First-principles data

According to DFT (r2SCAN), Pd segregated to the coincidence interface between Cu(111) and Ru(0001) (minimum-energy site, one solute / 0.72 nm², 13:12 surface supercell match, θ = 16.1°, Ru strains -2.7% and -2.7%) (remark: an idealized interface, with no sites tried inside the Ru) has a shortest Pd-Cu distance from the solute of 2.54 Å, a Bader charge of the Pd solute of -0.41 e and a Voronoi volume of the Pd solute of 12.1 Å³.